Computed values

formula  space group  case  theory  result
orthorhombic ThGdTe6  Amm2  -  r²SCAN+rVV10  density 7.72 g/cm³; energy above competing phases 4 meV/atom; cohesive energy 4.32 eV/atom; states at Fermi level 0.22 per eV per atom
monoclinic K3B5PO13H2  P2/c  -  r²SCAN  density 2.31 g/cm³; energy above competing phases 31 meV/atom; cohesive energy 5.56 eV/atom; states at Fermi level 0.04 per eV per atom
rhombohedral Zr16Hf16MgN32  R3m  no spin  r²SCAN  density 10.16 g/cm³; cohesive energy 7.08 eV/atom; states at Fermi level 0.30 per eV per atom
orthorhombic ZnLa4Te3  Cmmm  -  r²SCAN+rVV10  density 6.31 g/cm³; energy above competing phases 28 meV/atom; cohesive energy 4.70 eV/atom; states at Fermi level 0.49 per eV per atom
Y16BiMo15O48  P-1  -  r²SCAN+U  density 6.35 g/cm³; energy above competing phases 32 meV/atom
triclinic InTi53C27N27  P1  -  r²SCAN  density 5.23 g/cm³; energy above competing phases 44 meV/atom; cohesive energy 6.86 eV/atom; states at Fermi level 0.31 per eV per atom
orthorhombic Sn5Rh3Y2  Cmc2_1  -  GGA-PBEsol  density 8.74 g/cm³; energy above competing phases -15 meV/atom; states at Fermi level 0.43 per eV per atom
monoclinic W2P3  C2/m  -  r²SCAN  density 9.83 g/cm³; energy above competing phases 24 meV/atom; cohesive energy 5.62 eV/atom; states at Fermi level 0.30 per eV per atom